Calculated properties

We ran r²SCAN+U and HSE06 on triclinic Gd5Mo2O12 (P1) and found that its low-frequency dielectric constant is 16.7.
When trigonal AlGeTe3 (P-31m) (300 K) is calculated with r²SCAN+rVV10, the a-axis lattice thermal conductivity is 5.0 W/m-K, the lattice thermal conductivity along the b axis is 5.0 W/m-K and the κL,c is 1.1 W/m-K.